First-principles data

According to transition-state theory on r²SCAN+rVV10, the reaction Ru(tmm)(CO)3 → Ru(tmm)(CO)2* + CO (Ru(tmm)(CO)3 = tricarbonyl(trimethylenemethane)ruthenium) at a full inhibitor layer of (dimethylamino)dimethyl(octyl)silane (bound by SiMe2(nOct)(NMe2) + H* → SiC10H23* + C2H7N; 0.7 per nm²) on methylated amorphous SiO2 (a model of SiOCH), with 2.8 Si-CH3 and 1.4 OH per nm² (1.45 nm² cell, gas at 10 Pa) (remark: not checked against measurements; one patch of a glass that a learned potential made; the slab may have a lower form; with estimated vibrations) has a kB T² d ln k/dT for the reaction from the adsorbed state at 250 °C of 1.94 eV, a log10 A (s⁻¹), reaction from the adsorbed state, 250 °C of 13.1, a log10 of the first-order rate constant for reaction of the adsorbed species, in s⁻¹, at 250 °C of -5.6, a log10(k_−1/s⁻¹) for the reverse step at 250 °C of 9.5, an EA (Arrhenius) for volatile product desorption at 250 °C of 0.19 eV and a log10 of the product desorption prefactor in s⁻¹ (250 °C) of 14.0.
According to transition-state theory on r²SCAN+rVV10, the reaction [C3H4F3S]* + MoCl5 → Cl* + [C3H4F3S]MoCl4 at a full inhibitor layer of CF3C2H4SH (bound by CF3C2H4SH + NH2* → C3H4SF3* + NH3; 3.4 per nm²) on NH2/NH-terminated amorphous Si3N4 (4.3 NH2/nm², 4.3 NH/nm²) (1.16 nm² cell, gas at 10 Pa) (remark: not checked against measurements; an unconfirmed saddle; its edge-sharing tetrahedra may be unusually reactive; one patch of a glass that a learned potential made; the slab has a lower form; with estimated vibrations) has a kB T² d ln k/dT for the reaction from the adsorbed state at 400 °C of 1.31 eV, a log10 A (s⁻¹), reaction from the adsorbed state, 400 °C of 10.7, a log10 of the first-order rate constant for reaction of the adsorbed species, in s⁻¹, at 400 °C of 0.9, a log10(k_−1/s⁻¹) for the reverse step at 400 °C of -1.2 and a log10 of the reaction probability at 400 °C of -11.8.